DFT results

With SCAN, we obtain for ordered NiSi₀.₂₅Ge₀.₇₅ in Pm, monoclinic (pressurized to 6 GPa) a N(E) within ~0.2 eV of EF of 0.262 states/eV per atom.
Calculations on Fe₄Co₃Ni in I4/mmm, tetragonal with DFT (PBEsol) yield a N(E) within ~0.2 eV of EF of 1.037 states/eV per atom, a spin polarisation near the Fermi level of -69.86 % and a largest local magnetic moment (spin contribution) of 2.819 Bohr magnetons.
With rSCAN, we obtain for MgHfNb₂ in Pmm2, orthorhombic (pressurized to 8 GPa) a N(E) within ~0.2 eV of EF of 0.946 states/eV per atom.
Calculations on an ultrathin sheet of MoReS₄ (uniaxially strained by +1% along a shortest lattice vector) with DFT (PBE) yield a N(E) within ~0.2 eV of EF of 0.530 states/eV per atom, a ΔE vs. the undeformed cell of 0.824 meV/atom and a 2D uniaxial stress σ (positive in tension) of 0.679 N/m.